With PBE0-D3(BJ)/SMD//B3LYP-D4, we obtain for the aqueous cleavage of the Si-H bond of Si(OSiH3)2(SiH3)-H (a cluster model of silicon's native oxide) by F⁻ (3 additional explicit H₂O, etchant at 1 mol L⁻¹, associative reaction path) (remark: this method missed its lab check; the change with temperature is unreliable) a log10 of the Eyring rate constant per bond (s⁻¹) at 80 °C and 1 M etchant of 1.5.
Calculations on the gas-phase reaction HfCl2(NH2)2 → HfCl(NH2)2 + Cl with CCSD(T)//PBE0-D3(BJ) (remark: not checked against measurements) yield a reaction enthalpy for bond cleavage at 298 K of 515.0 kJ mol⁻¹.
Calculations on a (0001) slab in vacuum with 6 cation layers cleaved from bulk wurtzite AlN (space group P6_3mc) (2×2 in-plane cell, positive termination decorated with F⁻ and negative termination with H⁺, 3 of each per 33 Å²) with HSE06 on r²SCAN+rVV10 geometries (remark: not checked against measurements; sensitive to the arrangement of H; the k-mesh can miss a band edge) yield an electron affinity E_vac − E_C (bulk E_C, surface with positive bound polarization charge) of 4.62 eV and an electron affinity from the bulk CBM at the negative polar surface of -0.91 eV.
With CCSD(T)//ωB97X-D3(BJ), we obtain for gaseous Zn(SH)2 (name: bis(sulfanyl)zinc) (remark: not checked against measurements) an ionisation energy (vertical) of 9.88 eV, an adiabatic IP of 9.68 eV, an adiabatic electron affinity (AEA) of 0.64 eV and a negative-ion vertical detachment energy of 1.77 eV.
Calculations on the rubidium–iodine neutral-atom pair in isolation (most stable electronic state found) with scalar-relativistic r²SCAN yield an E(HOMO) at a distance of 2.2 Å of -4.06 eV, an E(HOMO) at a distance of 2.4 Å of -4.58 eV and an E(HOMO) at a distance of 2.6 Å of -4.87 eV.
With r²SCAN-D4//ωB97X-D3(BJ), we obtain for gas-phase negative ion formation via e⁻ + NiCl2 → NiCl + Cl⁻ (remark: not checked against measurements) a thermodynamic threshold energy at 0 K of 0.71 eV.
With DFT (r2SCAN), we obtain for a single N-for-O substitution in an amorphous InGaZnO4 model obtained by cooling at 270 K ps⁻¹ (O site with d(O–Ga) = 1.82 Å and d(O–In) = 2.13, 2.18 Å in the defect-free cell) (remark: a learned potential made the glass; not checked against measurements, and a related check on crystals missed; one site in one model) a transition level ε(+1/−1) measured from the VBM of 0.71 eV.
Calculations on the point defect Ta_{B} in c-BN (defect charge +2, carrier-phonon scattering not included) with HSE06 (partly with r²SCAN force constants) + T-matrix and Boltzmann transport (remark: the same calculation in r2SCAN missed its lab check on dopants that give free carriers; the defect's scattering is probably a little low; from a small supercell, whose images affect the defect strongly) yield a lattice thermal conductivity (LTC) with 1 × 10^17 defects/cm^3 at T = 300 K of 896 W/(m K), a lattice component of the thermal conductivity at 300 K with 1 × 10¹⁸ defects per cm³ of 856 W/(m K), a κ_L at 300 K with 1 × 10¹⁹ defects/cm³ of 652 W/(m K), a lattice thermal conductivity κ_L (300 K, 1e20 defects/cm³) of 255 W/(m K) and a κ_lat(300 K) at a defect concentration of 1×10²¹ cm⁻³ of 52.7 W/(m K).
Calculations on an O atom (bonded to 1 Ga and 2 Zn at 1.79 to 1.93 Å) in amorphous Ga-Zn oxide (Ga:Zn = 1:2) (defect-free, quenched sample 2) with LAK on r²SCAN geometries (remark: such values missed their lab check; a learned potential made the glass) yield a ¹⁷O quadrupole coupling C_Q (eQV_zz/h) of 4.38 MHz.
With PBEsol on r²SCAN geometries, we obtain for an extra lithium atom in a low-density model of amorphous SiO2 (q = +1, midgap Fermi level, mean over the most stable site in each supercell) (remark: not checked against measurements; the glass is a bond-switching model) an incorporation energy with respect to bulk Li of -1.61 eV and a solution energy relative to a free lithium atom of -3.29 eV.
With r²SCAN on HSE06 geometries, we obtain for the V_{Ga}–V_{O} pair in monoclinic Ga2O3 (charge 0, spin 1/2, on the Ga site with 4 O at a mean 1.84 Å and the O site with 3 Ga at a mean 1.91 Å, about Cs symmetry, nucleus: Ga with 4 O at 1.82 to 1.87 Å, 4.29 Å from the atom with the most spin) a ⁶⁹Ga nuclear quadrupole coupling eQV_zz/h of 15.6 MHz and an atomic spin population (Voronoi partitioning) of 0.000 electrons.
Calculations on cyclo[CCHCHCHCH]* -> CHCHCHCHC* on Al/Ni-terminated NiAl(110) with rev-vdW-DF2 (remark: not checked against measurements) yield a reaction energy at infinite separation of the adsorbed species of 0.27 eV.
With r²SCAN + a Boltzmann size-effect model, we obtain for CuAl2-type AgIn2 ((111) surface orientation, [10-1] transport direction, no grain boundaries, purely diffuse surface scattering) (remark: not checked against measurements; its bulk resistivity comes from a calculation that missed its lab check) an electrical resistivity at T = 295 K for a square cross-section interconnect line with 5 nm width of 34.3 μΩ cm, an electrical resistivity at T = 295 K for a square cross-section interconnect line with 10 nm width of 23.3 μΩ cm and an electrical resistivity at T = 295 K for a square cross-section interconnect line with 20 nm width of 17.9 μΩ cm.
Calculations on a C atom (bonded to 3 H and C) of intact adsorbed EtSH on pristine rhodium (111) substrate (adsorption density 1.01 nm⁻²) with r²SCAN+rVV10 (remark: at best metastable, as a reacted form is lower) yield an interatomic distance between bonded C and H atoms of 1.09 Å, a bond distance R(C–C) of 1.51 Å and a Δz above the uppermost heavy atom of the adsorbate-free surface of 3.7 Å.
Calculations on cubic Co (Fm-3m) (FM spin configuration) with r²SCAN on rescaled RPBE geometries (remark: this functional tends to overestimate metals' moments) yield a magnetization M of 1.9 Bohr magnetons per atom. Measurements on Co (Fm-3m) find a saturation moment per atom of 1.7 μB (fcc, approximate value).
With PBEsol on HSE06 geometries, we obtain for a Si dangling bond (backed by three Si, a centre of the Pb family) with N in place of the Si (charge 0; 1.1 Å into the Si from the interface; nearest its centre are N at 0.0 Å, Si at 1.8 Å and Si at 1.8 Å) in a stack of Si(001)–SiO2 interface model 3 (remark: atoms' shifts narrowly missed their lab check; one small model of the interface) a mean initial-state O 1s core-level shift (CLS) in binding energy due to the defect for 2 atoms at 4.1 Å from its centre of -0.06 eV and an initial-state shift in the 2p binding energy of one silicon atom caused by the defect centered 4.2 Å away of -0.06 eV.
Calculations on the carbon–technetium neutral-atom pair in isolation (lowest electronic state found, relative to the separated-atom limit) with scalar-relativistic r²SCAN (remark: not checked against measurements) yield a potential energy of interaction with the atoms 0.15 Å apart of 8533.4 eV, a potential energy of interaction with the atoms 0.2 Å apart of 5020.2 eV, a potential energy of interaction with the atoms 0.25 Å apart of 3215.2 eV, a potential energy of interaction with the atoms 0.3 Å apart of 2119.3 eV, a potential energy of interaction with the atoms 0.35 Å apart of 1439.9 eV and a potential energy of interaction with the atoms 0.4 Å apart of 1009.5 eV.
Calculations on an O atom (bonded to 4 Ga at 1.87 to 2.15 Å) in amorphous indium-gallium oxide (1:5 In:Ga) (sample 1, generated by quenching, no defect introduced) with DFT (r2SCAN) (remark: such values missed their lab check; a learned potential made the glass) yield a ¹⁷O quadrupole coupling C_Q (eQV_zz/h) of 3.66 MHz and an EFG asymmetry parameter η of 0.53.
With LAK on r²SCAN geometries, we obtain for a Ga atom (neighbours O at 1.80, 1.83, 1.87 and 1.92 Å; nearest metal Ga at 2.93 Å; 1.91 Å from the defect) at an O vacancy (charge +2; the missing O was bonded to 1 In and 2 Ga; nearest metals Ga at 1.7 Å, Ga at 1.9 Å, In at 2.2 Å, In at 3.2 Å and Ga at 3.5 Å) in amorphous indium-gallium oxide (1:2 In:Ga) (remark: such values missed their lab check; a learned potential made the glass) a C_Q (e²qQ/h) of ⁷¹Ga of -17.7 MHz and an EFG asymmetry parameter η of 0.81.
Calculations on the reaction CH3C(CH2)N* → CH3C(CH)N* + H* on Mo(321) with harmonic transition-state theory on RPBE//rev-vdW-DF2 yield a log10 k_f(200 °C) in s⁻¹ of 9.7, a log10 k_f(300 °C) in s⁻¹ of 10.4, a log10 k_f(400 °C) in s⁻¹ of 10.9 and a common logarithm of the rate constant of the back reaction in s⁻¹ per site, at 300 °C and unit coverages of 3.1.
Calculations on orthorhombic strontium lead germanide (Sr2PbGe2) (Cmmm) (r2SCAN cell and atomic positions, with b > c > a) with LAK + Boltzmann transport with a constant mean free path (remark: the same calculation in r2SCAN missed its lab check; a component's sign depends on the scattering that is assumed) yield an ordinary low-field Hall coefficient R_H for B ∥ a at 295 K (negative for electrons) of 5.71 ×10⁻¹⁰ m³/C, an ordinary R_H at 295 K (H ∥ b, low-field limit, negative if electron-like) of 0.538 ×10⁻¹⁰ m³/C, an initial slope dρ_H/dB of the ordinary Hall resistivity at 295 K for B ∥ c (negative if electron-like) of 6.20 ×10⁻¹⁰ m³/C and an ordinary Hall coefficient R_0 in the weak-field limit at 295 K, averaged over directions (negative for electron-like carriers) of 4.15 ×10⁻¹⁰ m³/C.
Calculations on an O atom (bonded to 1 Ga and 2 Zn at 1.82 to 1.95 Å) in amorphous mixed oxide of indium, gallium and zinc in the atomic proportions 5:1:3 (sample 1, generated by quenching, no defect introduced) with LAK on r²SCAN geometries (remark: such values missed their lab check; a learned potential made the glass) yield a ¹⁷O quadrupole coupling C_Q (eQV_zz/h) of 4.20 MHz.
Calculations on a surface O atom (bonded to H and Si, and to Hf of the adsorbate; 0.2 Å below the adsorbate-free surface's top heavy atom) beside intact adsorbed HfF4 on dried amorphous SiO2, with strained, exposed Si and 1.4 free OH per nm² (coverage 0.69 per nm²) with r²SCAN on r²SCAN+rVV10 geometries (remark: one small patch, and a learned potential made the glass; the surface is metastable, as it has a lower form; partly dissociated, with a bond stretched by over 18%; at best metastable, as a reacted form is lower) yield an initial-state Bader charge of O (no core hole) of -1.45 e and a Bader atomic charge q(O) in the core-hole final state, hole charge counted of -0.84 e.
With LAK + Boltzmann transport with a constant mean free path, we obtain for Chevrel phase LiMo6Se8 (R-3) (structure optimized with r2SCAN) (remark: the same calculation in r2SCAN missed its lab check; the mean Hall coefficient's sign depends on the scattering that is assumed) an ordinary low-field Hall coefficient R_H for B ∥ a at 295 K (negative for electrons) of 4.02 ×10⁻¹⁰ m³/C, an initial slope dρ_H/dB of the ordinary Hall resistivity at 295 K for B ∥ c (negative if electron-like) of -1.40 ×10⁻¹⁰ m³/C and an ordinary Hall coefficient R_0 in the weak-field limit at 295 K, averaged over directions (negative for electron-like carriers) of 2.21 ×10⁻¹⁰ m³/C.
Calculations on the reaction MoO2Cl2 → MoO2Cl2* (between the inhibitors) at a full inhibitor layer of aniline (bound by aniline → C6H6N* + ½ H2; 4.5 per nm²) on bare TiN(100) slab (in-plane cell area 1.78 nm²) with rev-vdW-DF2//r²SCAN+rVV10 (remark: not checked against measurements; its electronic state is in doubt; the top may be a constrained point on the way into the layer) yield an activation energy E_a referenced to the adsorbed state of 1.31 eV.
Calculations on Hf0.5Zr0.5O2 (polar orthorhombic Pca2₁) doped with Ba on 3.12% of the cation sublattice and charge-balanced by vacancies on 1.56% of O sites ((001) film, 0% biaxial strain, Zr16Hf15BaO63 SQS cell, single domain, axis 1 = long axis, axis 3 ∥ P (fluorite reference)) with r²SCAN+rVV10 (remark: not checked against measurements) yield an elastic tensor component C11 of 371 GPa, an elastic tensor component C22 of 364 GPa, an elastic tensor component C33 of 366 GPa, an elastic tensor component C23 of 119 GPa, an elastic tensor component C13 of 109 GPa and an elastic tensor component C12 of 139 GPa.
With HSE06 + Boltzmann transport with a constant relaxation time, we obtain for hexagonal Lu-Ni-Al compound LuNi2Al3 (P6/mmm) (structure optimized with r2SCAN) (remark: the same calculation in r2SCAN missed its lab check on Hall coefficients for a constant mean free path; the mean Hall coefficient's sign depends on the scattering that is assumed) an ordinary low-field Hall coefficient R_H for B ∥ a at 295 K (negative for electrons) of 3.21 ×10⁻¹⁰ m³/C, an initial slope dρ_H/dB of the ordinary Hall resistivity at 295 K for B ∥ c (negative if electron-like) of -4.07 ×10⁻¹⁰ m³/C and an ordinary Hall coefficient R_0 in the weak-field limit at 295 K, averaged over directions (negative for electron-like carriers) of 0.787 ×10⁻¹⁰ m³/C.
With transition-state theory on rev-vdW-DF2//r²SCAN+rVV10, we obtain for MoCl5 adsorbed on a full inhibitor layer of pyridine (bound by pyridine → C5H4N* + ½ H2; 4.7 per nm²) on clean (110) surface of tungsten (in-plane cell area 1.48 nm²) (remark: not checked against measurements; each molecule is taken to wait as the bound ion; the adsorbed precursor is ionized, so this holds only at about one per cell; with estimated vibrations) an Arrhenius activation energy of molecular desorption at 400 °C of 1.65 eV, a 250 °C rate constant for desorption as the intact molecule, as log10(k/s⁻¹) of 0.9, a 400 °C rate constant for desorption as the intact molecule, as log10(k/s⁻¹) of 4.5 and a 550 °C rate constant for desorption as the intact molecule, as log10(k/s⁻¹) of 6.7.
Calculations on YPt2 (Fd-3m) with DFT (r2SCAN) yield an a of 7.647 Å. Experiment gives YPt2 (Fd-3m) a = 7.59 Å (C15).
With DFT (PBEsol), we obtain for layered hexagonal (held flat) GaN with Sc on 33.3% of the cation sites, with the dopants confined to every second basal plane (stress-free, Ga32Sc16N48 cell) a lattice constant a of 3.466 Å and a c-axis length of 4.505 Å.
With r²SCAN-D4//ωB97X-D3(BJ), we obtain for gaseous SiMe2(OMe) (name: methoxodimethylsilicon) (remark: not checked against measurements) an ionisation energy (vertical) of 7.25 eV, an adiabatic IP of 6.08 eV, an electron affinity at the fixed neutral geometry of 0.18 eV, an adiabatic electron affinity (AEA) of 0.78 eV and a negative-ion vertical detachment energy of 1.36 eV.
With DFT (r2SCAN), we obtain for an O atom (bonded to 2 Ga and 1 Zn at 1.81 to 1.93 Å) in amorphous gallium-zinc oxide (2:1 Ga:Zn) (sample 2, generated by quenching, no defect introduced) (remark: such values missed their lab check; a learned potential made the glass) a ¹⁷O quadrupole coupling C_Q (eQV_zz/h) of 5.87 MHz and an EFG asymmetry parameter η of 0.30.